Computed values

PBE0-D3(BJ) run on gas-phase reaction Ir(Me-amd)(CO)2 → Ir(Me-amd)(CO) + CO, Me-amd: N,N'-dimethylacetamidinato finished: Ir-C bond length to the leaving ligand in the reactant = 1.841 angstrom, overall Wiberg-Mayer bond order between the leaving ligand and the rest of the complex = 1.14, relaxed force constant of the cleaved bond, before cleavage = 433 N/m, total Bader charge of the departing ligand in the reactant complex = -0.18 e, De to unrelaxed fragments = 326 kJ mol⁻¹